Formula  Space group  Case  Theory  Remark  Result
AlN  P63mc  B on Al's site at the inversion domain boundary of the type IDB* on (10-10), charge 0  r²SCAN  not checked against measurements  segregation energy at the site closest to the fault plane (negative = bound) -0.166 eV
gaseous WF3Cl3  -  name: trichlorotrifluorotungsten  binary-encounter-Bethe (BEB) theory on Hartree-Fock orbitals with an ωB97M-V threshold  not checked against measurements; Hartree-Fock's electronic state may differ from DFT's  ionization rate constant Kiz for Maxwellian electrons at Te = 2 eV 9.9e-17 m³/s; ionization rate constant Kiz for Maxwellian electrons at Te = 3 eV 1.2e-15 m³/s; ionization rate constant Kiz for Maxwellian electrons at Te = 5 eV 1.1e-14 m³/s; ionization rate constant Kiz for Maxwellian electrons at Te = 10 eV 7.5e-14 m³/s
amorphous InGaZnO4 (cooled at 3 K/ps)  -  O atom (bonded to 1 In and 2 Zn; 1.68 Å from the defect) at interstitial H (charge +1; as a hydroxyl; nearest metals Zn at 2.4 Å, Zn at 2.4 Å, In at 2.6 Å, Zn at 2.7 Å and In at 2.9 Å)  LAK on r2SCAN geometries  such values missed their lab check; a learned potential made the glass  oxygen-17 quadrupolar coupling C_Q -3.33 MHz
amorphous Ta₂O₅ with 4.7 OH per 100 Å² of surface  -  tricarbonyl(1,3-cyclohexadiene)ruthenium adsorbed, 1.27 nm² cell  optB88-vdW//r2SCAN+rVV10  not checked against measurements; one patch of a glass that a learned potential made; the slab has a lower form  energy change on adsorption of the intact molecule (negative if bound) -1.25 eV
gaseous MoEtCl  -  name: chloro(ethyl)molybdenum  r2SCAN-D4//ωB97X-D3(BJ)  not checked against measurements; an electronic state is unsure  vertical detachment energy (VDE) of the structurally rearranged anion 2.41 eV
aqueous cleavage of the Ge-Si bond of Ge(OSiH3)(SiH3)2-SiH3 (a cluster model of SiGe under its native oxide) by water  -  3 further explicit waters, in pure water, direct path with no adduct  LC-ωPBE-D3(BJ)/SMD//B3LYP-D4  this method missed its lab check  Gibbs free energy of the reactant complex relative to the separated reactants at 25 °C 20.8 kJ mol⁻¹; free energy of activation (ΔG‡) measured from the separate reactants for Ge-Si bond rupture accompanied by Ge-O bond formation and hydrogen transfer at 25 °C 173.3 kJ mol⁻¹; ΔGPC relative to isolated reactants (T = 25 °C) 5.9 kJ mol⁻¹
gaseous Mo(allyl)⁺  -  cation of: (allyl)molybdenum  ωB97M-V//ωB97X-D3(BJ)  -  lowest-energy spin multiplicity 5
gaseous Bi(NH2)2⁺  -  singlet, cation of: diamidobismuth  ωB97X-D3(BJ)  -  energy of zero-point vibrations 1.387 eV; smallest harmonic wavenumber 213 cm-1; ω_max (harmonic) 3690 cm-1
β-Si3N4  P63/m  P on Si's site next to a vacancy of N, charge 0, on the N site with 3 Si at 1.73 to 1.74 Å, atom: N with 1 P at 1.72 Å and 2 Si at 1.74 to 1.76 Å, 1.7 Å from the defect  PBEsol ΔSCF on r2SCAN geometries  such values missed their lab check  ΔEB(N 1s) relative to the same site in the perfect lattice 0.32 eV; N 1s core-level shift with respect to the site-averaged pristine bulk value 0.41 eV
the Al vacancy on Al-terminated L12 Al3Zr(110)  -  ideal cut, lowest-energy termination  RPBE  the same calculation in r2SCAN missed its lab check on pure metals' adatoms  Em (∥ [001]) 0.88 eV; Ea of diffusion ∥ [001], formation energy included, stoichiometric crystal at 300 °C 1.16 eV; migration energy Em for motion across [001] 0.94 eV; Arrhenius activation energy for diffusion (formation + migration) at right angles to [001], stoichiometric material at 300 °C 1.22 eV
F occupying the oxygen site in amorphous 2:2:1 In-Ga-Zn oxide  -  at an O site originally bonded to In at 2.04 Å, In at 2.06 Å, In at 2.07 Å  r²SCAN  a learned potential made the glass; not checked against measurements; one site in one model; in a larger cell the conduction band may take its electrons  (+/−) defect level below the bottom of the conduction band -0.93 eV
GaN(0001), with OH on three in four of the top Ga atoms and H2O on the rest  -  reaction O-H* + HfCl4 → O-HfCl3* + HCl (first ligand exchange), 1.05 nm² cell  rev-vdW-DF2//r2SCAN+rVV10  not checked against measurements; other bonds change too; the polar slab has an unscreened field  precursor-state adsorption energy before reaction (negative = bound) -1.80 eV; ΔE_rxn from the separated reactants to the separated products -1.15 eV; reaction energy ΔE, separated reactants → adsorbed products (before desorption) -1.42 eV; desorption energy of the gas-phase product 0.27 eV
gas-phase reaction HfCp(NMe2)3 + NH3 → HfCp(NH2)(NMe2)2 + HNMe2  -  -  CCSD(T)//PBE0-D3(BJ)  not checked against measurements  ΔH_298K for the reaction 3.2 kJ mol⁻¹
monoclinic hafnium oxide  -  migration of the calcium interstitial, path: the lowest for long-range travel within one plane, charge +2  PBEsol  a rival form or path lies close; not checked against measurements  lowest principal value of the migration dipole tensor, P_saddle − ⟨P_ground⟩ with the ground state averaged over its orientations (positive when it dilates the lattice) 5.2 eV; second-largest eigenvalue of the migration dipole tensor P_sad − ⟨Pgs⟩, ground state averaged over its orientations, positive sign for dilation 10.1 eV; highest principal value of the activation elastic dipole tensor (saddle point minus orientation-averaged ground state, positive for expansion) 11.7 eV
Cl substituting for Ni at the coincidence interface of NiAl(110) with O-terminated α-quartz SiO2(0001)  -  one solute atom per 1.74 nm², matched at 15:8 surface cells, rotated by 30°, SiO2 strained by 2.9% and 0.8%  PBEsol  not checked against measurements; an idealized interface, with no sites tried inside the SiO2; the partner has distorted; the solute relaxes over 1 Å off that site  minimum segregation energy over all sites, relative to a substitutional site in bulk NiAl (negative if bound) -4.94 eV
Si dangling bond (backed by two Si and one O) with added OH near the interface of HfO2/SiO2 on Si(001)  -  0.6 Å into the Si from interface 1, the upper (001) face of Si against SiO2  r²SCAN  one site in one model; the site was built around H, so may be tight; a lower structure may be missing; not checked against measurements  BE relative to a free OH radical (positive = bound), charge state 0 initial and final 4.95 eV; binding energy (positive if bound) relative to a free OH radical (Fermi level at the VBM of Si) 4.84 eV; binding energy (positive if bound) relative to a free OH radical (Fermi level at mid-gap of Si) 4.95 eV; binding energy (positive if bound) relative to a free OH radical (Fermi level at the CBM of Si) 4.95 eV
reaction H2O* + O* → 2 OH* on Mo(110) precovered with 10.7 O per nm²  -  1.12 nm² cell  rev-vdW-DF2  not checked against measurements; the layer rearranges into a lower form than its reference; the layer has a lower arrangement that the search missed  ΔE_rxn (species adsorbed separately) -0.48 eV
the aqueous oxidation of the Si-Si bond of Si(OH)3-SiH3 (a cluster model of silicon) by H2O2 with HCl  -  3 further explicit waters, etchant at 1 mol/L, its parts already together, multistep oxidation  r2SCAN-D4/SMD//B3LYP-D4  this method missed its lab check  Gibbs free energy of the reactant complex relative to the separated reactants at 25 °C 1.7 kJ mol⁻¹; Gibbs free energy of the first transition state (Si-O bond formation) relative to the separated reactants at 25 °C 58.2 kJ mol⁻¹; free energy of intermediate 1 (adduct) at 25 °C with respect to the separated reactants 48.2 kJ mol⁻¹; G(TS2) − G(separated reactants) for H transfer at 25 °C 47.6 kJ mol⁻¹; G(INT2, adduct) − G(separated reactants) at 25 °C 44.7 kJ mol⁻¹; Gibbs energy of the third transition state relative to the separated reactants (Si-O forms, Si-Si breaks, O-O breaks and H transfer, 25 °C) 45.1 kJ/mol
the gas-phase dissociative electron attachment e⁻ + Hf(O)H → HfO⁻ + H  -  -  B2GP-PLYP-D3(BJ)//ωB97X-D3(BJ)  not checked against measurements  thermochemical reaction threshold ΔE(0 K) 1.66 eV
shorted metal-ferroelectric-metal structure of Pca2_1 Hf₀.₅Zr₀.₅O₂(111) with Ru(0001) as top and bottom electrodes  -  6 cation planes thick, ordered alloy, hcp Ru strained to fit the film, abrupt single-domain model, polarization counted from cubic fluorite, with 1/2 O added and 1/2 H added for each outermost cation at its top interface, polarized away from the top interface  r2SCAN+rVV10  not checked against measurements  out-of-plane zero-field polarization of the structure at the film center, relative to cubic fluorite 28.5 μC/cm²; electric displacement field (D) at the film midplane 27.7 μC/cm²; out-of-plane strain εzz in the middle of the film (vs. bulk at the same in-plane lattice constants) 0.1 %; mean cation–anion relative polar displacement along the plane normal in the bulk 0.17 Å
bare W(110)  -  reaction [C5H7O2]* + Mo(cht)(CO)3 → [C5H7O2]Mo(cht)(CO)2* + CO (Mo(cht)(CO)3 = tricarbonyl(cycloheptatriene)molybdenum) at a full inhibitor layer of acetylacetone (enol) (bound by Hacac → C5H7O2* + ½ H2; 2.7 per nm²), 1.48 nm² cell  r2SCAN+rVV10  not checked against measurements; a spectator ligand has slipped on or left its metal; from a constrained structure, not a true saddle  ΔETS (vs. separated reactants) 1.84 eV; Ea from the adsorbed state 2.50 eV
Zn₀.₆₇Mg₀.₃₃O in the flat-layer P6_3/mmc-type hexagonal structure (planarity imposed), 16.7% of cation sites occupied by Be  -  stress-free, one quasi-random Zn24Mg16Be8O48 cell  r2SCAN+rVV10  -  crystal volume per cation-sublattice site 20.90 Å^3; c/a 1.344
Sr-substituted polar orthorhombic HfO₂ with Sr on 6.25% of cation sites and 3.12% of the O sites vacant to compensate it  -  (111) film at 0% biaxial strain, one quasi-random Hf30Sr2O62 cell, single domain, axis 1 the long one and 3 along the polarization as counted from fluorite  r²SCAN  not checked against measurements  piezoelectric tensor element e33 -1.24 C/m2; piezoelectric tensor element e31 -1.57 C/m2; piezoelectric tensor element e32 -1.65 C/m2; piezoelectric tensor element e15 -0.39 C/m2; piezoelectric tensor element e24 0.45 C/m2
amorphous InGaZnO_x (In/Ga/Zn molar ratio 1/2/1)  -  In atom (neighbours O at 2.13, 2.14, 2.17, 2.22 and 2.24 Å; nearest metal Zn at 3.18 Å; 2.02 Å from the defect) at an O vacancy (charge +2; the missing O was bonded to 2 In and 1 Ga; nearest metals Ga at 2.0 Å, In at 2.0 Å, In at 2.9 Å, In at 3.4 Å and Ga at 3.5 Å)  r²SCAN  such values missed their lab check, which had only other elements; a learned potential made the glass; includes a lasting rearrangement of the glass  ¹¹⁵In C_Q -156 MHz; quadrupolar asymmetry parameter ηQ 0.72